DFT results

r²SCAN+U, harmonic gives Magnéli phase O13V7 a lowest phonon among the waves that double the cell (negative if imaginary) by r2SCAN+U of -240 cm⁻¹, a highest phonon at Γ without the LO shift by r2SCAN+U of 763 cm⁻¹, a most imaginary phonon (negative, or 0 if there is none) by r2SCAN+U of -240 cm⁻¹, a lowest optical phonon at Γ (negative if imaginary) by r2SCAN+U of -175 cm⁻¹ and a top of the phonon spectrum by r2SCAN+U of 773 cm⁻¹.